When the (100) surface of GeSi3 (Pmmn) (5.8 Å film, hydrogen-capped) is calculated with PBEsol, the ionization energy is 4.8 eV. When Sn2Ta (No. 181) is calculated with r²SCAN+SOC, the DOS near EF (about ±0.2 eV) is 0.463 states/eV per atom. We ran HSE06@PBE on a two-dimensional crystal of WSTe (No. 186) (2 monolayers) and found that its calculated direct band gap is 0.961 eV. We ran r²SCAN+rVV10 on a Mn substitutional on vanadium in Mo2VTiN4 (No. 156) (1/4 substitution) (remark: doubtful: the cells may differ in a second way, such as a distortion that only some of them made, so their differences needn't come from the stated change) and found that its DOS near EF (about ±0.4 eV) is 0.448 states/eV per atom. We ran PBEsol on a Hg substitutional on Ga in Ga2CaAs2 (No. 194) (1/28 substitution) (remark: doubtful) and found that its substitution energy E_sub is 0.5 eV. We ran HSE06 on the (110) facet of Al5CuMn4 (No. 123) (film 7.8 angstroms in thickness) and found that its magnetic moment is 1.4 μB per atom. We ran PBEsol on neutral Sb on the Ga site in Al2GaP2Sb (No. 44) (30-atom cell, chemical potentials of the pure elements) and found that its E_f is 1.9 eV. When the (110) surface of Ta2NbRu2Cu (P4mm) (4.3 Å film) is calculated with PBEsol, the DOS near EF (about ±0.2 eV) is 1.026 states/eV per atom. When a two-dimensional crystal of AsO2 (No. 62) (1L) is calculated with HSE06+D3, the calculated direct band gap is 5.557 eV. When Ga2MnWO8 (Cmmm) is calculated with r²SCAN+rVV10 (remark: doubtful), the hole conductivity effective mass (directional harmonic mean) is 2.828 m_0. We ran HSE06 on neutral La on the Ca site in ZnLa2Ca (No. 123) (periodic cell with 32 atoms) and found that its DOS near EF (about ±0.4 eV) is 0.861 states/eV per atom. We ran HSE12 on Y2S2Te (No. 71) and found that its G_Hill is 24.43 GPa, its Hill-averaged Young's modulus is 63.25 GPa, its Poisson's ratio (Voigt–Reuss–Hill average) is 0.294, its polycrystalline P-wave velocity is 4.539 km s⁻¹, its transverse sound velocity vt of the polycrystalline aggregate is 2.450 km s⁻¹ and its ΘD (elastic) is 261.6 K. When the (001) facet of CoZrGe (No. 62) (film 14.3 angstroms in thickness) is calculated with SOGGA (remark: doubtful: it includes the strain energy of another functional's geometry), the surface formation energy is 2.7 J/m^2. We ran r²SCAN+D3(BJ) on the (100) surface of WRh8 (I4/mmm) (8.1 Å film) and found that its DOS near EF (about ±0.2 eV) is 1.100 states/eV per atom. We ran HSE06 on a N substitutional on O (site 2 of 4) in hexagonal Al2SrO4 (No. 173) (1/24 substitution) and found that its calculated HOMO-LUMO energy gap ΔEHL is 3.097 eV, its total magnetic moment per cell is 1 μB and its largest single-site spin moment (m_max) is 0.636 μB. When I substituting for Br in ThBrCl (P21/m) (1 in 8) is calculated with rMS-RPBEl (remark: doubtful: it includes the strain energy of another functional's geometry), the substitution energy E_sub is 0.6 eV.